We ran DFT-PBEsol on CoWP (#62) and found that its density of states within about 0.4 eV of the Fermi level is 0.618 states/eV per atom.
When C15 KBi2 (under biaxial strain of +1.2% in the (001) plane) is calculated with DFT-r2SCAN (remark: doubtful: the k-mesh, or the interpolation on it, may be too coarse), the volume is 36 Å³ per atom.
When Y6CoBr10 (P-1) (-3% uniaxial strain along [100], other dimensions held) is calculated with PET-OMat-S (machine-learned potential), the energy relative to the unstrained cell is 3.915 meV/atom and the uniaxial stress, positive in tension is -1.256 GPa.
When In2GaAlO6 (#8) (strained +3.38% in shear between [100] and [010]) is calculated with optB88-vdW (remark: doubtful: the differences between the cells may be largely numerical noise or rounding), the hole mass (harmonic mean over directions) is 6.088 m_e.
When TiPt2CoSi4 (#6) is calculated with DFT-PBE, the formation energy is -0.5 eV per atom.
We ran DFT-r2SCAN on tin (Sn) (#139) and found that its lowest optical phonon at the zone centre (negative if imaginary) is 41.92 cm⁻¹.
We ran DFT-PBE on In2TeS (#69) and found that its lowest optical phonon at the zone centre (negative if imaginary) is -38.52 cm⁻¹.
When AlCu (#129) is calculated with PET-OMat-S (machine-learned potential) (remark: doubtful: it relaxed to a cell whose proportions differ from the given one's by over 8%), the formation energy is -0.1 eV per atom. In the lab, AlCu (η2, C2/m) shows a formation enthalpy of -39.9 kJ/mol, or -0.207 eV/atom.